DFT results

## wurtzite GaN [P63mc], vacancy of Ga, charge -1, spin 1, about Cs symmetry, nucleus: Ga with 4 N at 1.92 to 1.95 Å, 1.92 Å from the atom with the most spin, mean of 4 alike
r²SCAN on HSE06 geometries results
quadrupole coupling eQVzz/h of ⁶⁹Ga: 11.8 MHz
net spin on the atom (in its Voronoi cell): -0.006 electrons

## beta-Ga2O3 [C2/m], N on O's site, charge +2, spin 1/2, on the O site with 3 Ga at a mean 1.91 Å, about C1 symmetry, nucleus: Ga with 5 O at 1.90 to 2.00 Å, 2.98 Å from the atom with the most spin
r²SCAN on HSE06 geometries results
quadrupole coupling eQVzz/h of ⁶⁹Ga: 28.0 MHz
net spin on the atom (in its Voronoi cell): 0.006 electrons

## indium gallium zinc oxide [P2/m], lithium substitutional on zinc adjacent to a nitrogen substitutional on oxygen (LiZn–NO), Ga and Zn ordered in rows, charge +1, spin 1/2, on the O site with 2 Ga and 2 Zn at a mean 2.03 Å, about C1 symmetry, nucleus: Ga with 4 O at 1.87 to 2.06 Å and 1 N at 2.10 Å, 2.1 Å from the atom with the most spin
hybrid DFT (HSE06) results
remark: this charge is never the stable one
quadrupole coupling eQVzz/h of ⁶⁹Ga: 19.8 MHz
field-gradient asymmetry η: 0.38
net spin on the atom (in its Voronoi cell): 0.012 electrons
net s spin on the atom (in its PAW sphere): 0.001 electrons
net p spin on the atom (in its PAW sphere): 0.006 electrons
net d spin on the atom (in its PAW sphere): 0.007 electrons